Calculated properties

At the PET-OMat-S (machine-learned potential) level, nickel replacing chromium in Zr₂CrZn intermetallic (P4/mmm) (1 in 8) shows an energy of substitution of -1.0 eV.
According to SG4, scandium indium telluride (Sc₃In₂Te₆) (C2/m) has a calculated VBM–CBM gap of 0.0 eV.
At the HSEsol level, the (001) surface plane of yttrium indium nitride (Y₂InN) (Cmcm) (4.8 Å film) shows a calculated VBM–CBM gap of 0.0 eV.
According to r2SCAN+rVV10, Cu₂Ru₁₀Ir₁₅Co₉ intermetallic (P3) (far pair) has a near-Fermi-level density of states (DOS, window half-width ≈ 0.4 eV) of 0.975 states/eV per atom, a spin polarization P close to the Fermi level of -3.02 %, a M_tot per cell of 17.86 μB and a max. atomic spin moment ms of 1.965 μB.
According to GW (G0W0 from r2SCAN), the (010) surface plane of barium tin telluride (BaSn₂Te₃) (P-1) (7.0 Å film) has a calculated Eg (direct) of 1.486 eV.
According to HSEsol, Sb6S3Se2Te4 (Cm) has a calculated Eg (direct) of 0.610 eV.
At the DFT (r2SCAN) level, zinc replacing silver in potassium silver antimonide (K₂AgSb) (Cmcm) (1 in 8) shows a unit-cell parameter a of 10.50 Å, a cell parameter along the b axis of 8.374 Å, a lattice parameter c of 6.246 Å, a mean distance between the dopant and its 2 nearest neighbours of 2.579 Å and a lattice volume change on a per-atom basis of 0.100 %.
At the DFT-PBEsol level, the (11-20) surface of MnFePdNi (P3m1) (7.7 Å film) (remark: doubtful) shows a ⟨dNN⟩ of 2.399 Å, a geometric slab thickness excluding atomic radii of 6.922 Å and a minimum atomic pair distance r_min of 2.334 Å.